When the cleavage of the Si(OH)-Si backbond by HF2⁻ in water at a corner of the H-capped Si10 cage model of Si(111) (associative pathway, 3 additional explicit waters, etchant concentration 1 mol/L) is calculated with ωB97M-V/C-PCM//B3LYP-D4 (remark: this method missed its lab check), the free energy of the pre-reaction complex with respect to the isolated reactants at 25 °C is 22.1 kJ/mol, the ΔG‡(TS1) vs. separated reactants (Si–F formation, 25 °C) is 57.9 kJ/mol, the Gibbs free energy of the first intermediate (adduct) relative to the separated reactants at 25 °C is 40.3 kJ/mol, the G(INT2) − G(separated reactants) at 25 °C (bond broken, new group on the center) is 49.0 kJ/mol, the Gibbs free energy of TS3 (2 H transfers) relative to the separated reactants at 25 °C is 75.1 kJ/mol and the Gibbs free energy of the product complex relative to the separated reactants at 25 °C is -51.9 kJ/mol.
When the rupture of the SiH-Si backbond by OH⁻ in an aqueous medium at a dimer of Si(100) modeled as a Si9 cage with H termination (associative pathway, 3 additional explicit waters, etchant concentration 1 mol/L) is calculated with ωB97M-V/C-PCM//B3LYP-D4 (remark: this method missed its lab check), the free energy of the pre-reaction complex with respect to the isolated reactants at 25 °C is 39.3 kJ/mol, the ΔG‡(TS1) vs. separated reactants (Si–O formation, 25 °C) is 44.6 kJ/mol, the Gibbs free energy of the first intermediate (adduct) relative to the separated reactants at 25 °C is 24.1 kJ/mol, the relative Gibbs energy of TS2 (Si-Si cleavage, 25 °C, separated reactants = 0) is 41.1 kJ/mol, the G(INT2) − G(separated reactants) at 25 °C (bond broken, new group on the center) is 20.7 kJ/mol and the relative Gibbs energy of the third transition state (hydrogen transfer, 25 °C, separated reactants = 0) is 28.8 kJ/mol.